Calculated properties

Calculations on the (10-1) facet of Y5Ir2O12 (yttrium iridium oxide) [C2/m] with r²SCAN yield a surface energy of 1.31 J/m².

Calculations on the (131) surface of Sc4SbS2 [Cmcm] with r²SCAN+rVV10 yield a surface energy of 1.16 J/m².

Calculations on the (110) facet of barium superoxide [C2/c] with r²SCAN yield a surface energy of 0.23 J/m².

Calculations on the (100) surface of Ag2TeO3 [P21/c] with r²SCAN yield a surface energy of 0.27 J/m².